PBE0-D3(BJ)//ωB97X-D3(BJ) run on the gas-phase dissociative ionization e⁻ + IrO2H2 → IrO2H⁺ + H + 2 e⁻ (remark: not checked against measurements) finished: thermochemical reaction threshold ΔE(0 K) = 12.72 eV
optB88-vdW//r2SCAN+rVV10 run on amorphous SiO₂ surface with an OH density of 4.1 nm⁻², reaction SiMe3(NHSiMe3) → hmds* + H* (by N-H scission, opening one of the surface's Si-O bonds; SiMe3(NHSiMe3) = hexamethyldisilazane), 1.45 nm² periodic slab model (remark: r2SCAN+rVV10 missed its lab check on barriers; one patch of a glass that a learned potential made; the slab has a lower form) finished: apparent barrier (transition state vs. separated reactants) = -0.17 eV
DFT-LDA run on wz-GaN with a cation-site Sc concentration of 25%, cell and ions relaxed to zero stress, single Ga₃₆Sc₁₂N₄₈ SQS cell finished: lattice parameter a = 3.239 Å, lattice parameter c = 5.148 Å
r2SCAN+rVV10 run on pristine W(110), Cl atom (bonded to 3 W of the surface; one of 2 alike) of reacted Cl2 (split into 2 × Cl (on W)), coverage 0.88 × 10¹⁴ cm⁻² (remark: other products may be lower) finished: minimum Cl–W bond distance to the substrate = 2.48 Å, d_max(Cl–W_surf) = 2.57 Å, height z (z = 0 at the top heavy atom of the adsorbate-free surface) = 1.9 Å
optB88-vdW on rev-vdW-DF2 geometries run on pristine Cu(111), ordered monolayer of the phosphonic acid C11H26NO3P (R-PO(OH)2 → RPO3H* + ½ H2, R = 11-aminoundecyl) (remark: this kind of calculation missed its lab check) finished: packing density with the lowest energy per molecule among 3.64, 4.55 and 5.21 = 4.55 molecules/nm²
r2SCAN with HSE06 band edges run on t-ZrO₂, potassium interstitial defect, under the most favourable growth conditions for the dopant, Δμ_K = -0.15 eV relative to the elemental phase (remark: a lower state may be missing; not checked against measurements) finished: formation energy (charge +1, Fermi level at VBM) = 1.75 eV, formation energy (charge 0, Fermi level at VBM) = 6.61 eV, formation energy (EF = Eg/2) = 4.61 eV
PBEsol on HSE06 geometries run on SiO₂ on (001) silicon (model 3), regular Si-Si bond with added F (charge -1; 0.4 Å into the Si from the interface; nearest its centre are Si at 0.7 Å, O at 1.1 Å and O at 1.9 Å) in a stack (remark: atoms' shifts narrowly missed their lab check; one small model of the interface; the passivant doesn't stay bonded at the defect; the named bond stays whole, and another breaks) finished: defect-induced initial-state O 1s CLS of a single atom at 3.5 Å from the centre of the defect = -0.31 eV, defect-induced initial-state O 1s CLS of a single atom at 3.6 Å from the centre of the defect = -0.52 eV, defect-induced initial-state O 1s CLS of a single atom at 3.9 Å from the centre of the defect = -0.24 eV, defect-induced initial-state Si 2p CLS of a single atom at 3.9 Å from the centre of the defect = -0.49 eV, defect-induced initial-state Si 2p CLS of a single atom at 4.2 Å from the centre of the defect = -0.01 eV, defect-induced Si 2p BE shift without final-state effects (one atom 4.4 Å from the defect center, lower signed value of the 2 site types there) = -0.26 eV
RPBE//rev-vdW-DF2 run on surface-bound OSiO on silicon-terminated C54-TiSi₂(111) (remark: the same calculation in rev-vdW-DF2 missed its lab check) finished: formation energy w.r.t. H₂O(g) + SiH₄(g) + H₂(g) = -1.29 eV
transition-state theory on rev-vdW-DF2//r2SCAN+rVV10 run on β-Si₃N₄(0001) surface with 6.0 NH₂ and 6.0 NH groups per nm², etch step (*N)2SiF2 + H(g) → (*N)SiF2• + *NH (H• breaking the Si-N back bond, from the N side; once the site has reacted with 1 HF; the site also has a dative bond to *NH2), in-plane supercell area: 1.50 nm2 (remark: r2SCAN+rVV10 missed its lab check on barriers; semilocal DFT tends to lower or remove radicals' barriers) finished: log10 of the rate per empty site in s⁻¹ for gas-phase reactant at 1 Torr crossing the barrier at 25 °C = -0.5, log10 of the rate per empty site in s⁻¹ for gas-phase reactant at 1 Torr crossing the barrier at 250 °C = 1.8, log10 of the rate per empty site in s⁻¹ for gas-phase reactant at 1 Torr crossing the barrier at 600 °C = 2.9
r2SCAN on r2SCAN+rVV10 geometries run on free-standing HfO₂ slab (parent phase: tetragonal P42/nmc, orientation: (110), cation layers: 8), H₂O adsorbed on both surfaces at 2 per 26 Å² each, indexed to lattice parameters 3.6, 3.6 and 5.2 Å (remark: the same calculation in r2SCAN+rVV10 missed its lab check; it may have no barrier to the lower form; only metastable) finished: γ_surf (mean of both faces, relative to the crystal and free H2O at 0 K) = -0.3 J m⁻², E_ads per H₂O on the clean slab (negative if exothermic) = -1.740 eV
PBE0-D3(BJ)/SMD//B3LYP-D4 run on HF₂⁻-induced splitting of the Si–N bond of the water-solvated silicon nitride cluster Si(NHSiH₃)₂(OH)-NHSiH₃, 3 additional explicit water molecules, 1 M etchant, associative mechanism (remark: this method missed its lab check) finished: reactant-complex free energy at 25 °C, referenced to the free reactants = 18.7 kJ mol⁻¹, ΔG of TS1 for Si-F bond formation at 25 °C with respect to the separate reactants = 59.3 kJ mol⁻¹, relative free energy ΔG of the adduct IM1 at 25 °C (separated reactants taken as zero) = 33.2 kJ mol⁻¹, ΔG‡ of TS2 (2 H transfers) measured from the separated reactants at 25 °C = 46.5 kJ mol⁻¹, G_rel of intermediate 2 (adduct, 25 °C, reference: reactants at infinite separation) = 6.4 kJ mol⁻¹, Gibbs free energy of TS3 (Si-N bond cleavage) relative to the separated reactants at 25 °C = 15.5 kJ mol⁻¹
DFT (r2SCAN) run on zinc blende AlSb, substitutional germanium impurity at the antimony site, net charge -1 e finished: distance between Ge and its 4 nearest Al neighbours = 2.47 Å, spring constant along the Ge–Al axis for each of the 4 nearest Al atoms = 6.0 eV/Å²
r2SCAN+rVV10 run on wurtzite AlN with Hf on 12.5% of the cation sites and compensating vacancies on 4.17% of the cation sites, stress-free, one quasi-random Al40Hf6N48 cell, lowest unconstrained path found for polarization reversal in 48 formula units (remark: not checked against measurements) finished: activation barrier for ferroelectric switching = 69.6 meV per formula unit
r2SCAN on HSE06 geometries run on alpha-Al2O3 in R-3c, Zn on Al's site, charge +1, spin 1, about C3 symmetry, nucleus: Al with 6 O at 1.84 to 1.98 Å, 1.9 Å from the atom with the most spin, mean of 3 alike finished: Voronoi spin population of the atom = -0.002 electrons
PBE0-D3(BJ) run on the gas-phase reaction TiCl3(NC4H8) → TiCl3 + NC4H8, NC4H8: pyrrolidino (remark: not checked against measurements) finished: ΔH_diss(298 K) of the bond = 286.8 kJ mol⁻¹, entropy change of the reaction at 298 K and 1 bar = 174 J/(mol K)
r2SCAN + a Boltzmann size-effect model run on Rh₂YSi₂ in I4/mmm, (101) single crystal, transport along [010], fully diffuse surface scattering (p = 0) (remark: not checked against measurements; its bulk resistivity comes from a calculation that missed its lab check) finished: thin-film resistivity at 295 K and 5 nm thickness = 46.1 μΩ·cm, thin-film resistivity at 295 K and 10 nm thickness = 36.2 μΩ·cm, thin-film resistivity at 295 K and 20 nm thickness = 30.7 μΩ·cm
r2SCAN+rVV10//rev-vdW-DF2 run on reaction Mo(N(CH3)2)3* → Mo(N(CH3)2)2* + N(CH3)2* on Mo(111) (remark: this method puts whole depositions too far uphill) finished: energy change of the surface reaction, each species adsorbed on its own = -0.63 eV
rev-vdW-DF2 run on overlayer of CHC on Si-terminated Mo₅Si₃(110), periodic surface cell of 1.01 square nanometres finished: surface work function at 1.0 adsorbates/nm² = 4.71 eV, average net Bader charge on each adsorbate at 1.0 nm^-2 = -1.29 e, surface work function at 3.0 adsorbates/nm² = 4.36 eV, average net Bader charge on each adsorbate at 3.0 nm^-2 = -1.11 e, surface work function at 4.0 adsorbates/nm² = 4.18 eV, average net Bader charge on each adsorbate at 4.0 nm^-2 = -1.18 e
LAK on r2SCAN geometries run on amorphous In-Zn oxide (In:Zn = 1:3), O atom (bonded to 5 Zn; to 4 Zn without the defect; 2.61 Å from the defect) at interstitial H (charge -1; as H on metal; nearest metals Zn at 1.7 Å, Zn at 1.8 Å, Zn at 2.5 Å, Zn at 2.6 Å and Zn at 3.0 Å) (remark: such values missed their lab check; a learned potential made the glass; usually not the lowest form at this charge; includes a lasting rearrangement of the glass) finished: nuclear quadrupole coupling constant C_Q of ¹⁷O = 0.60 MHz
DFT (PBEsol) run on hcp Ru (224̄1)[11̄00] symmetric tilt grain boundary (remark: not checked against measurements) finished: work of separation into two free surfaces = 5.76 J m⁻²
DFT (r2SCAN) run on amorphous In-Ga-Zn oxide (In:Ga:Zn = 1:1:2), Ga atom (neighbours O at 1.83, 1.85, 1.86 and 1.94 Å; nearest metal Zn at 2.87 Å; 4.58 Å from the defect) at an O vacancy (charge +1; the missing O was bonded to 1 In, 1 Ga and 2 Zn; nearest metals Zn at 1.8 Å, Ga at 1.9 Å, In at 2.2 Å, Zn at 2.4 Å and In at 3.4 Å) (remark: a learned potential made the glass; it may ionize in a larger cell; this form is never the stable one in HSE06) finished: site-projected s spin magnetisation (PAW sphere) = 0.006 electrons, spin-up minus spin-down p occupancy of the atom's PAW sphere = 0.004 electrons, nd↑ − nd↓ in the atom's PAW sphere = 0.000 electrons
LAK run on H interstitial in an electrode/dielectric/electrode stack of amorphous HfO₂ between TaN(001), in the electrode, 3.2 Å from interface 1, 8.0×10¹³ cm⁻² (remark: one site in one model; includes a wider rearrangement of the stack; only its sign was checked against measurements) finished: ΔΦB,n (> 0 when the effective work function increases) = -0.02 eV
B3LYP-D4/C-PCM with no outer waters run on [MoCl₃(OH)(H₂O)₂]- (solvent: water), spin-3/2 octahedral complex finished: d_min(Mo–Cl) = 2.447 Å, d_max(Mo–Cl) = 2.474 Å, molybdenum–hydroxide bond length = 2.030 Å, minimum Mo–O(H2O) bond distance = 2.241 Å, longest Mo–OH2 bond length = 2.268 Å
a collision-limit estimate on CCSD(T)//PBE0-D3(BJ) run on gas-phase reaction WF6(NH2Me) → WF6 + MeNH2 (remark: not checked against measurements) finished: upper bound on log10(k∞/s⁻¹) at 200 °C = 11.8, upper bound on log10(k∞/s⁻¹) at 300 °C = 12.9
HSE06 (relaxed in HSE06) run on an interstitial O2 molecule in amorphous In-Ga-Zn oxide (In:Ga:Zn = 3:1:2), at a site beside a void where it rests at charge 0 as a triplet O2 molecule, with O bonded to no metal, and O bonded to no metal (remark: a learned potential made the glass; not checked against measurements, and a related check on crystals missed; one site in one model; includes a lasting rearrangement of the glass) finished: U_eff = -0.67 eV
r2SCAN + harmonic transition-state theory run on AlOs in Pm3̄m, Cᵢ diffusion, CH₄/H₂ atmosphere at 1 bar per gas, treated as a dilute solid solution with no compound precipitation (remark: not checked against measurements) finished: common logarithm of the permeability coefficient in atoms per metre per second at 100 °C = -30.6, common logarithm of the permeability coefficient in atoms per metre per second at 400 °C = -4.6, common logarithm of the permeability coefficient in atoms per metre per second at 800 °C = 7.7
r2SCAN+rVV10 on rescaled rev-vdW-DF2 geometries run on Si in place of one Ir atom 1.8 Å below the Ir(100) surface (remark: the same calculation in rev-vdW-DF2 missed its lab check on pure metals; the real surface reconstructs, unlike this one) finished: Si_Ir defect formation energy with chemical potentials from solid Si and solid Ir = -0.58 eV, segregation energy E_seg with respect to the same type of site at a depth of 3.8 Å (negative if this site is favoured) = -0.34 eV
optB88-vdW//rev-vdW-DF2 run on W₂B in I4/mcm (remark: not checked against measurements) finished: ΔfG at T = 200 °C within the harmonic approximation = -0.241 eV per atom, ΔfG at T = 300 °C within the harmonic approximation = -0.244 eV per atom, ΔfG at T = 400 °C within the harmonic approximation = -0.247 eV per atom
scalar-relativistic r2SCAN run on indium–lanthanum neutral-atom pair in isolation, lowest of the calculated electronic states finished: energy of the second-lowest electron configuration found relative to the lowest at r = 1.2 Å = 0.86 eV, energy of the second-lowest electron configuration found relative to the lowest at r = 1.3 Å = 0.49 eV, energy of the second-lowest electron configuration found relative to the lowest at r = 1.4 Å = 0.25 eV, energy of the second-lowest electron configuration found relative to the lowest at r = 1.5 Å = 0.24 eV, energy of the second-lowest electron configuration found relative to the lowest at r = 1.6 Å = 0.40 eV, energy of the second-lowest electron configuration found relative to the lowest at r = 1.8 Å = 0.52 eV
DD-PBE0 on HSE06 geometries run on c-Si, boron–platinum defect pair (B_Si–Pt_Si), charge 0, spin 1/2, about C3v symmetry, nucleus: Si with 3 Si at 2.37 to 2.39 Å and 1 Pt at 2.38 Å, 3.9 Å from the atom with the most spin, mean of 3 alike finished: Voronoi spin population of the atom = 0.036 electrons
LAK on r2SCAN geometries run on amorphous multicomponent oxide with In, Ga and Zn cations in a mole ratio of 2:1:1, Zn atom (bonded to 4 O; 3.26 Å from the defect) at interstitial H (charge -1; as H on metal; nearest metals Ga at 1.7 Å, Ga at 1.7 Å, Ga at 2.8 Å, Ga at 3.1 Å and Zn at 3.3 Å) (remark: such values missed their lab check; a learned potential made the glass; usually not the lowest form at this charge) finished: C_Q(⁶⁷Zn) = -28.2 MHz
r2SCAN+rVV10 run on rutile TiO2 with 1 Sr for Ti and 1 O vacancy in 16 formula units, lowest arrangement found, stress-free, space group Cm (remark: not checked against measurements; the rutile cell is partly reconstructed; the rutile cell can't hold a distortion that may lower it) finished: effective co-ordination number of strontium = 5.1, maximum Sr displacement from the ideal position = 0.90 Å, maximum O displacement from the ideal position = 0.23 Å